First-principles data

the study of adsorption in HSE06+D4 (starting from r2SCAN+rVV10's structures) run on BiInTe2 (0001) surface (R-3m) (remark: at this coverage) finished: adsorption energy of H by HSE06+D4 = 0.89 eV
r2SCAN+rVV10 run on Nb5S8 (C2/m) finished: net moment = 0.00 μB/atom
DFT-r2SCAN run on fergusonite ErNbO4 finished: electronic permittivity by r2SCAN = 4.52
DFT-r2SCAN run on full-Heusler Co2GaHf (210) surface finished: surface energy = 2.53 J/m2
DFT-HSE06 run on InSe (Pnnm) finished: calculated least direct gap = 1.86 eV, calculated band gap with spin-orbit coupling = 1.17 eV; vs experimental value: InSe (phase not stated): band gap 1.27 eV (single crystal, n-type, long-wavelength photoresponse cut-off, photocurrent spectrum cut-off); InSe (rhombohedral, R3m): smallest direct gap 1.35 eV
r2SCAN+rVV10 run on BrClPt (50-52) surface (R-3m) finished: surface energy = 0.17 J/m2
DFT-r2SCAN run on Ag2CuSc4 (I4/mmm) finished: largest atomic moment = 0.37 μB, magnetisation = 0.11 T, size of the spin polarisation at Fermi level = 14 %, lead of parallel spins over the best other order = 5 meV per magnetic atom
DFT-r2SCAN run on LaMnSi (001) surface (P4/nmm) (remark: on (001), N next to La, H to La and Si) finished: barrier to splitting adsorbed NH3 in r2SCAN = 0.89 eV, barrier to splitting gaseous NH3 in r2SCAN = 0.20 eV, transition-state energy for splitting NH3 in r2SCAN = 0.195 eV
DFT-r2SCAN run on cubic CaO6Ta2 finished: net moment = 0.00 μB/atom
DFT-r2SCAN run on Al3Co2La3 (001) surface (C2/m), no spin finished: work function = 3.09 eV
r2SCAN+rVV10 run on B2 SbSc finished: density = 5.91 g/cm³, energy above competing phases = 439 meV/atom, cohesive energy = 4.20 eV/atom, states at Fermi level = 0.81 per eV per atom; vs experimental value: SbSc (Fm-3m): cohesive energy 774 kJ/mol (heats of formation)
G₀W₀@r2SCAN run on NaHoTe2 (R-3m) (remark: 4f levels left out) finished: calculated band gap by G0W0 = 2.43 eV
r2SCAN+rVV10, harmonic run on delta-HfN finished: lowest optical phonon at Γ (negative if imaginary) by r2SCAN = 501 cm⁻¹, highest phonon at Γ without the LO shift by r2SCAN = 501 cm⁻¹, lowest phonon among the waves that double the cell (negative if imaginary) by r2SCAN = 121 cm⁻¹, most imaginary phonon (negative, or 0 if there is none) by r2SCAN = 0 cm⁻¹, top of the phonon spectrum by r2SCAN = 543 cm⁻¹, mean phonon frequency by r2SCAN = 318 cm⁻¹
DFT-r2SCAN run on HfPd6Sn (P4/mmm), interstitial F atom (F_i) finished: binding energy of one added F atom = 0.37 eV, volume that one added F atom takes up = 15.8 Å³, change of the cell's net moment with one F atom added = 0.00 μB
HSE06+D3 run on ordered ZnTe0.75Se0.25 (P-43m) finished: calculated least direct gap = 2.15 eV, calculated band gap with spin-orbit coupling = 1.87 eV, density = 5.74 g/cm³, energy above competing phases = 17 meV/atom
r2SCAN+rVV10 run on GaHf3N2 (10-10) surface (P6_3/mmc) finished: work function = 3.39 eV
DFT (LDA) run on Si4W3 (I4/mmm) finished: energy of formation = -0.39 eV/atom
r2SCAN+U run on CuNb2O6 (Pbcn) finished: calculated least direct gap = 2.40 eV
DFT-r2SCAN run on KCrO2 (R-3m) finished: density = 4.28 g/cm³, energy above competing phases = -52 meV/atom, cohesive energy = 4.65 eV/atom
DFT-HSE06 run on alpha-AlBO4Pb finished: calculated least direct gap = 4.16 eV
DFT-r2SCAN run on Mg4Te3S (Pmm2), (100) surface finished: surface energy = 0.40 J/m2
DFT-r2SCAN run on GaRh3Zn2 (Cmmm) finished: shear modulus = 92 GPa, Young's modulus = 240 GPa
DFT-HSE06 run on KLuO2 (R-3m) finished: calculated least direct gap = 5.56 eV
PBEsol against the same mixture relaxed again run on O4Y2 (C2/m), compare: mixture finished: energy in PBEsol above the mixture of its competing phases = -15 meV per atom
the study of a defect (r2SCAN+rVV10, along one configuration coordinate) run on AsF6NO2 (C2/m), substitutional C impurity at the N site (C_N) finished: defect's Huang-Rhys factor = 12.7, room-temperature width of the acceptor's emission band = 0.856 eV
DFT-r2SCAN run on CuO48Pb16Ti3Zr12 (P1) (remark: the magnetic order is undecided) finished: net moment = 0.03 μB/atom
r2SCAN+rVV10 run on Al16Pd7Sc6 (111) surface (Fm-3m) finished: surface energy = 1.64 J/m2
DFT-r2SCAN run on CaS3 (101) surface (P-42_1m) finished: surface energy = 0.32 J/m2
DFT-HSE06 run on Ag4Se4Zr (I-42m) finished: calculated least direct gap = 2.39 eV, calculated band gap with spin-orbit coupling = 1.89 eV
the study of a defect (r2SCAN+rVV10, against HSE06's band edges) run on GeSe2 (Fdd2), V on Ge's site finished: defect's formation energy in mid-gap, under the growth that favours it = 0.97 eV, defect's formation energy in mid-gap on its cheapest site, under the growth that favours it = 0.97 eV
RPBE run on Cd2CeRh (110) surface (Cmcm) finished: adsorption energy of N by RPBE = -1.05 eV
r2SCAN+rVV10 run on Cu2HgS4Sn (001) surface (I-42m) finished: surface energy = 0.48 J/m2